PW6B95-D3(BJ)//ωB97X-D3(BJ) gives the gas-phase ligand exchange Ir(Me-amd)(CO)2 + Zn(C2H5)2 → Ir(C2H5)(CO)2 + Zn(Me-amd)(C2H5) (Me-amd: N,N'-dimethylacetamidinate) (remark: not checked against measurements) a reaction enthalpy at 298 K of 49.9 kJ/mol.
ωB97M-V//ωB97X-D3(BJ) predicts that MoOCl3 + SiF2 → MoO(SiClF2)Cl2 (insertion, gas phase) (remark: this method missed its lab check on transition metals' reaction enthalpies) has a reaction enthalpy at 298 K of -158.5 kJ/mol, a Gibbs energy of reaction at 100 °C and 1 bar of -91.7 kJ/mol, a Gibbs energy of reaction at 200 °C and 1 bar of -73.1 kJ/mol, a Gibbs energy of reaction at 300 °C and 1 bar of -54.7 kJ/mol and a Gibbs energy of reaction at 400 °C and 1 bar of -36.3 kJ/mol.
ωB97M-V//ωB97X-D3(BJ) gives the gas-phase abstraction SiH(N(CH3)2)3 + NH2 → SiH(N(CH2)(CH3))(N(CH3)2)2 + NH3 a reaction enthalpy at 298 K of -68.6 kJ/mol, a Gibbs energy of reaction at 100 °C and 1 bar of -72.7 kJ/mol, a Gibbs energy of reaction at 200 °C and 1 bar of -74.0 kJ/mol, a Gibbs energy of reaction at 300 °C and 1 bar of -75.3 kJ/mol and a Gibbs energy of reaction at 400 °C and 1 bar of -76.8 kJ/mol.
CCSD(T)//ωB97X-D3(BJ) gives the vapor-phase oxidative addition (OA) step MoI4 + HI → MoHI5 (remark: the same calculation in ωB97M-V missed its lab check on transition metals' reaction enthalpies) a reaction enthalpy at 298 K of 68.9 kJ/mol.
ωB97M-V//ωB97X-D3(BJ) predicts that the gas-phase oxidative addition Rh(CH2CHCH2)(CO) + CH3OH → RhH(CH2CHCH2)(CH3O)(CO) (remark: this method missed its lab check on transition metals' reaction enthalpies) has a reaction enthalpy at 298 K of 8.1 kJ/mol, a Gibbs energy of reaction at 100 °C and 1 bar of 70.8 kJ/mol, a Gibbs energy of reaction at 200 °C and 1 bar of 87.8 kJ/mol, a Gibbs energy of reaction at 300 °C and 1 bar of 104.5 kJ/mol and a Gibbs energy of reaction at 400 °C and 1 bar of 121.1 kJ/mol.
ωB97M-V//ωB97X-D3(BJ) predicts that the gas-phase conversion of BBr2I to BBrI2 via protonolysis by HI with release of HBr has a reaction enthalpy at 298 K of 16.8 kJ/mol, a Gibbs energy of reaction at 100 °C and 1 bar of 16.9 kJ/mol, a Gibbs energy of reaction at 200 °C and 1 bar of 17.1 kJ/mol, a Gibbs energy of reaction at 300 °C and 1 bar of 17.2 kJ/mol and a Gibbs energy of reaction at 400 °C and 1 bar of 17.4 kJ/mol.
PW6B95-D3(BJ)//ωB97X-D3(BJ) gives the ligand redistribution between SiH2(OCH3)2 and SiH4 in the gas phase, giving 2 SiH3OCH3 (remark: not checked against measurements) a reaction enthalpy at 298 K of 29.4 kJ/mol.
r²SCAN-D4//ωB97X-D3(BJ) gives the gas-phase ligand exchange Sb(N(CH3)2)3 + Zn(C2H5)2 → Sb(N(CH3)2)2(C2H5) + Zn(N(CH3)2)(C2H5) (remark: not checked against measurements) a reaction enthalpy at 298 K of -7.3 kJ/mol.
r²SCAN-D4//ωB97X-D3(BJ) predicts that the ligand redistribution between AlH(C2H5)2 and AlH3 in the gas phase, giving 2 AlH2(C2H5) (remark: not checked against measurements) has a reaction enthalpy at 298 K of -0.3 kJ/mol.
PBE0-D3(BJ)//ωB97X-D3(BJ) predicts that the gas-phase abstraction pathway from Ta(CH3)3Cl2 + GeH3 to Ta(CH3)3Cl + GeH3Cl (remark: the same calculation in ωB97M-V missed its lab check on transition metals' reaction enthalpies; strong spin-orbit coupling is left out) has a reaction enthalpy at 298 K of 15.0 kJ/mol.
r²SCAN-D4//ωB97X-D3(BJ) gives the gas-phase protonolysis VOCl3 + (CH3)2NNH2 → VO(CH3N(CH3)NH)Cl2 + HCl (remark: the same calculation in ωB97M-V missed its lab check on transition metals' reaction enthalpies) a reaction enthalpy at 298 K of -30.3 kJ/mol.
PW6B95-D3(BJ)//ωB97X-D3(BJ) predicts that gas-phase protolytic ligand exchange between MoBr4 and HN(CH3)2 forming Mo(N(CH3)2)Br3 and HBr (remark: the same calculation in ωB97M-V missed its lab check on transition metals' reaction enthalpies) has a reaction enthalpy at 298 K of 21.5 kJ/mol.
PBE0-D3(BJ)//ωB97X-D3(BJ) predicts that the gas-phase protolysis ZrCl2I2 + HI → ZrClI3 + HCl (remark: the same calculation in ωB97M-V missed its lab check on transition metals' reaction enthalpies) has a reaction enthalpy at 298 K of 9.5 kJ/mol.
PW6B95-D3(BJ)//ωB97X-D3(BJ) gives the oxidative addition of SiH2Cl2 at the Ir centre of Ir(Me-amd)(CO) in the gas phase to yield Ir(Me-amd)(SiH2Cl)Cl(CO) (Me-amd: N,N'-dimethylacetamidinate) (remark: the same calculation in ωB97M-V missed its lab check on transition metals' reaction enthalpies) a reaction enthalpy at 298 K of -202.3 kJ/mol.
PW6B95-D3(BJ)//ωB97X-D3(BJ) predicts that the gas-phase abstraction SiH(N(CH3)2)3 + Br → Si(N(CH3)2)3 + HBr has a reaction enthalpy at 298 K of 25.2 kJ/mol.
ωB97M-V//ωB97X-D3(BJ) gives the gas-phase conversion of Ta(CH3)3Cl2 to Ta(CH3S)(CH3)2Cl2 via protonolysis by CH3SH with release of CH4 (remark: this method missed its lab check on transition metals' reaction enthalpies) a reaction enthalpy at 298 K of -102.2 kJ/mol, a Gibbs energy of reaction at 100 °C and 1 bar of -94.7 kJ/mol, a Gibbs energy of reaction at 200 °C and 1 bar of -92.3 kJ/mol, a Gibbs energy of reaction at 300 °C and 1 bar of -89.7 kJ/mol and a Gibbs energy of reaction at 400 °C and 1 bar of -87.0 kJ/mol.
PBE0-D3(BJ)//ωB97X-D3(BJ) gives the gas-phase abstraction Ru(MeCp)2 + O → Ru(cyclo[C(CH2)CHCHCHCH])(MeCp) + OH (remark: the same calculation in ωB97M-V missed its lab check on transition metals' reaction enthalpies) a reaction enthalpy at 298 K of -48.7 kJ/mol.
CCSD(T)//ωB97X-D3(BJ) gives the vapor-phase oxidative addition (OA) step Pt(CH3)2(CO) + SiH2Cl2 → Pt(SiH2Cl)(CH3)2Cl(CO) (remark: the same calculation in ωB97M-V missed its lab check on transition metals' reaction enthalpies) a reaction enthalpy at 298 K of -45.1 kJ/mol.
ωB97M-V//ωB97X-D3(BJ) predicts that the gas-phase silylation ScCl3 + Si2Cl6 → Sc(SiCl3)Cl2 + SiCl4 (remark: not checked against measurements; an atom bridges the metal and another atom in the product) has a reaction enthalpy at 298 K of 51.5 kJ/mol, a Gibbs energy of reaction at 100 °C and 1 bar of 48.7 kJ/mol, a Gibbs energy of reaction at 200 °C and 1 bar of 47.6 kJ/mol, a Gibbs energy of reaction at 300 °C and 1 bar of 46.4 kJ/mol and a Gibbs energy of reaction at 400 °C and 1 bar of 45.2 kJ/mol.
r²SCAN-D4//ωB97X-D3(BJ) gives gas-phase protolytic ligand exchange between RhF6 and HN(CH3)2 forming Rh(N(CH3)2)F5 and HF (remark: the same calculation in ωB97M-V missed its lab check on transition metals' reaction enthalpies; spin-contaminated) a reaction enthalpy at 298 K of -216.0 kJ/mol.
PW6B95-D3(BJ)//ωB97X-D3(BJ) predicts that the gas-phase conversion of AlF3 to AlBrF2 via protonolysis by HBr with release of HF has a reaction enthalpy at 298 K of 24.9 kJ/mol.
ωB97M-V//ωB97X-D3(BJ) predicts that the gas-phase conversion of SiHClI2 to SiHI3 via protonolysis by HI with release of HCl has a reaction enthalpy at 298 K of 16.1 kJ/mol, a Gibbs energy of reaction at 100 °C and 1 bar of 20.9 kJ/mol, a Gibbs energy of reaction at 200 °C and 1 bar of 22.5 kJ/mol, a Gibbs energy of reaction at 300 °C and 1 bar of 24.1 kJ/mol and a Gibbs energy of reaction at 400 °C and 1 bar of 25.8 kJ/mol.
PBE0-D3(BJ)//ωB97X-D3(BJ) predicts that the gas-phase ligand exchange SnCl2 + BBr3 → SnBrCl + BBr2Cl (remark: not checked against measurements) has a reaction enthalpy at 298 K of -23.4 kJ/mol.
PW6B95-D3(BJ)//ωB97X-D3(BJ) predicts that the gas-phase conversion of AlH2(CH3) to AlH3 via protonolysis by H2 with release of CH4 has a reaction enthalpy at 298 K of -14.3 kJ/mol.
PW6B95-D3(BJ)//ωB97X-D3(BJ) gives the gas-phase reaction Ru(TMM)(CO)2 + SiHCl3 → RuH(SiCl3)(TMM)(CO)2 (tmm: trimethylenemethane) (remark: the same calculation in ωB97M-V missed its lab check on transition metals' reaction enthalpies; a species has a lower, rearranged form; the bond is only partly broken in the product) a reaction enthalpy at 298 K of -119.2 kJ/mol.
r²SCAN-D4//ωB97X-D3(BJ) predicts that the gas-phase conversion of NbF5 to Nb(CH3S)F4 via protonolysis by CH3SH with release of HF (remark: the same calculation in ωB97M-V missed its lab check on transition metals' reaction enthalpies) has a reaction enthalpy at 298 K of 56.4 kJ/mol.
PW6B95-D3(BJ)//ωB97X-D3(BJ) predicts that Si(CH3)(OCH3)3 + Al(CH3)3 → Si(CH3)2(OCH3)2 + Al(CH3O)(CH3)2 (gas-phase ligand exchange) (remark: not checked against measurements) has a reaction enthalpy at 298 K of -30.2 kJ/mol.
PBE0-D3(BJ)//ωB97X-D3(BJ) gives the gas-phase protolysis TaCl2F3 + HCl → TaCl3F2 + HF (remark: the same calculation in ωB97M-V missed its lab check on transition metals' reaction enthalpies) a reaction enthalpy at 298 K of 24.1 kJ/mol.
ωB97M-V//ωB97X-D3(BJ) predicts that the protolysis of CpIn by PH3 in the gas phase, giving In(PH2) and cyclopentadiene has a reaction enthalpy at 298 K of 104.4 kJ/mol, a Gibbs energy of reaction at 100 °C and 1 bar of 91.3 kJ/mol, a Gibbs energy of reaction at 200 °C and 1 bar of 87.7 kJ/mol, a Gibbs energy of reaction at 300 °C and 1 bar of 84.2 kJ/mol and a Gibbs energy of reaction at 400 °C and 1 bar of 80.6 kJ/mol.
CCSD(T)//ωB97X-D3(BJ) gives the gas-phase conversion of MoO2Cl2 to MoO2BrCl via protonolysis by HBr with release of HCl (remark: the same calculation in ωB97M-V missed its lab check on transition metals' reaction enthalpies) a reaction enthalpy at 298 K of -7.5 kJ/mol.
r²SCAN-D4//ωB97X-D3(BJ) gives the gas-phase conversion of WO(OH)3F to WO(OH)4 via protonolysis by H2O with release of HF (remark: the same calculation in ωB97M-V missed its lab check on transition metals' reaction enthalpies) a reaction enthalpy at 298 K of 50.0 kJ/mol.
PW6B95-D3(BJ)//ωB97X-D3(BJ) predicts that the gas-phase protolysis WH2Cp2 + HBr → WHCp2Br + H2 (remark: the same calculation in ωB97M-V missed its lab check on transition metals' reaction enthalpies) has a reaction enthalpy at 298 K of -74.6 kJ/mol.